First-principles data

According to r2SCAN+U+rVV10, CrSnSeO4 [P2_1] has a calculated density of 5.25 g cm⁻³, a formation energy ΔE_cp relative to the most competing phases of 100 meV per atom and a Fermi-level density of states of 0.01 per eV per atom.